Calculated properties

According to r2SCAN+rVV10, MnFeCo2Ni6 (space group Pm) has a ΔE$_{f}$ of 0.01 eV atom⁻¹. According to DFT-r2SCAN, lanthanum rhodium phosphide (LaRhP) (space group I4$_{1}$md) has a ΔE$_{f}$ of -1.40 eV atom⁻¹. According to optB88-vdW, scheelite LuNbO4 (space group I41/a) (remark: doubtful: it includes the strain energy of another functional's geometry) has a ΔE$_{f}$ of -3.47 eV atom⁻¹. According to AM05, the Cs-Au-Bi compound Cs$_{2}$AuBi (space group Cmcm) has a ΔE$_{f}$ of -0.39 eV atom⁻¹. According to r2SCAN+rVV10, dimolybdenum carbide (space group R-3m) has a ΔE$_{f}$ of -0.11 eV atom⁻¹. Experimentally, Mo2C (β, hexagonal, P63/mmc) has a formation enthalpy of -46 kJ/mol (298 K). At the AM05 level, the Ta-V-Sn compound TaVSn$_{2}$ (space group I4mm) shows a ΔE$_{f}$ of 0.00 eV atom⁻¹. According to PET-OMat-S (machine-learned potential), Cd$_{4}$HgSeTe$_{4}$ (space group R3m) has a ΔE$_{f}$ of -0.42 eV atom⁻¹. At the DFT-PBEsol level, strontium tantalum nitride (Sr$_{3}$TaN$_{3}$) (space group Cmcm) shows a ΔE$_{f}$ of -0.99 eV atom⁻¹. According to DFT-PBEsol, In$_{5}$B$_{2}$PSb$_{6}$ (space group R3m) has a ΔE$_{f}$ of 0.22 eV atom⁻¹. At the DFT-PBEsol level, iron indium germanide (Fe$_{2}$InGe) (space group Fm-3m) (remark: not the ground state) shows a ΔE$_{f}$ of 0.24 eV atom⁻¹. According to DFT (LDA), the Hf-Nb-Au compound Hf$_{2}$NbAu (space group P4/mmm) (remark: doubtful: it includes the strain energy of another functional's geometry) has a ΔE$_{f}$ of -0.29 eV atom⁻¹. At the rMS-RPBEl level, the Hg-Hf-Pd compound HgHfPd (space group P4/nmm) (remark: doubtful: it includes the strain energy of another functional's geometry) shows a ΔE$_{f}$ of -0.41 eV atom⁻¹.